Calculated properties

1. NiCoSe2 (P-3m1), no spin: r²SCAN density ρ 7.71 g cm⁻³, E_coh 3.79 eV/atom, DOS at the Fermi level 0.77 per eV per atom
2. HgCa6PoO2 (Fm-3m, #225): r²SCAN density ρ 4.99 g cm⁻³, E_coh 3.75 eV/atom, DOS at the Fermi level 0.054 per eV per atom
3. marcasite-type NaO2: r²SCAN density ρ 2.31 g cm⁻³, energy relative to competing phases -45 meV per atom, E_coh 3.11 eV/atom [measured: density 2.25 g/cm³ (marcasite type (III), below -77 C)]
4. Co5Li3O10 (C2/m, #12): r²SCAN+U density ρ 4.90 g cm⁻³, energy relative to competing phases 38 meV per atom
5. ZnSO4 (P-42_1c, #114), no spin: r²SCAN density ρ 2.44 g cm⁻³, E_coh 4.16 eV/atom [measured: ZnSO4 (Pnma): cohesive energy 2389 kJ/mol (standard enthalpy of atomisation at 298 K); ZnSO4 (zinkosite, Pnma): density 3.883 g/cm³ (298 K)]
6. CuCoMgGd6 (Immm, #71): r²SCAN density ρ 7.38 g cm⁻³, energy relative to competing phases 24 meV per atom, E_coh 3.89 eV/atom, DOS at the Fermi level 0.79 per eV per atom
7. Hg3AsSeI (P3, #143): r²SCAN+rVV10 density ρ 7.98 g cm⁻³, E_coh 1.75 eV/atom
8. HgMgCs2F6 (P-3m1, #164): r²SCAN+rVV10 density ρ 5.19 g cm⁻³, energy relative to competing phases 73 meV per atom, E_coh 3.77 eV/atom
9. AlMo6Ge (Pm-3, #200): PBE density ρ 9.17 g cm⁻³, energy relative to competing phases -13 meV per atom, E_coh 5.83 eV/atom, DOS at the Fermi level 0.53 per eV per atom
10. Be3OsB2 (R3m, #160): r²SCAN density ρ 8.34 g cm⁻³, E_coh 5.24 eV/atom, DOS at the Fermi level 0.09 per eV per atom
11. BeSnF4 (P21/m): rev-vdW-DF2 density ρ 3.90 g cm⁻³
12. PbLa3N (Pm-3m, #221): PBE density ρ 7.81 g cm⁻³, energy relative to competing phases -104 meV per atom, E_coh 5.10 eV/atom, DOS at the Fermi level 0.68 per eV per atom
13. CoMnO4H (Pm, #6): r²SCAN+rVV10 density ρ 5.44 g cm⁻³, energy relative to competing phases 22 meV per atom, E_coh 4.77 eV/atom
14. Ge2SeS (Pmn2_1, #31): r²SCAN+rVV10 density ρ 4.75 g cm⁻³, energy relative to competing phases 31 meV per atom, E_coh 3.72 eV/atom
15. CoTeS8 (P1): PBE density ρ 2.64 g cm⁻³, E_coh 3.25 eV/atom
16. Ni6MoTa (Pmm2, #25): r²SCAN density ρ 11.10 g cm⁻³, energy relative to competing phases 0 meV per atom, E_coh 5.39 eV/atom, DOS at the Fermi level 0.66 per eV per atom
17. Tl2CdSnS4 (I-42m): r²SCAN density ρ 6.08 g cm⁻³, energy relative to competing phases 5 meV per atom, E_coh 3.12 eV/atom
18. CrAgF7 (Imma, #74): r²SCAN+U density ρ 3.60 g cm⁻³, energy relative to competing phases 15 meV per atom
19. SiH3I (P2_1/c, #14): r²SCAN+D3 density ρ 2.72 g cm⁻³, energy relative to competing phases -18 meV per atom
20. MnNa4OF4 (P4/nmm, #129): r²SCAN density ρ 3.39 g cm⁻³, energy relative to competing phases 33 meV per atom, E_coh 4.10 eV/atom
21. NiMgRb2F6 (P4/mmm, #123): r²SCAN+U density ρ 4.54 g cm⁻³, energy relative to competing phases -8 meV per atom
22. RuBaSbF (P4/nmm, #129): r²SCAN density ρ 6.88 g cm⁻³, energy relative to competing phases 9 meV per atom, E_coh 4.86 eV/atom, DOS at the Fermi level 0.20 per eV per atom
23. FeOCl (Pmmn, #59): r²SCAN+U density ρ 3.46 g cm⁻³, energy relative to competing phases -7 meV per atom [measured: density 3.606 g/cm³ (single crystal, X-ray density)]
24. GaSrBO4 (Cc, #9): r²SCAN density ρ 4.57 g cm⁻³, energy relative to competing phases 44 meV per atom, E_coh 5.82 eV/atom